Simulation summary

According to HISS, an As dangling bond (backed by two Ga and one As) with O in place of the As near the interface of Al2O3 on As-terminated GaAs(001) (within GaAs at 1.2 Å from interface 2, formed by Al2O3 and the lower GaAs(001) surface terminated by arsenic) (remark: one site in one model; the same calculation in HSE06 missed its lab check) has an ε(-1/-2) − E_VBM, GaAs of 0.99 eV.